First-principles data

According to PBEsol ΔSCF on r2SCAN+rVV10 geometries, a C atom (in C3H10N, which has no bond to the surface; bonded to 3 H and N) of reacted HNEtMe (turned into C3H10N (with H from the slab, with no bond to the surface)) on α-cristobalite SiO₂(101) surface with 4.9 single silanol groups per nm² (0.61 nm⁻² coverage) (remark: not checked against measurements; other products may be lower) has a core-level C 1s binding-energy shift (relative to C bonded to 3 H and N in gaseous HNEtMe) of 1.06 eV.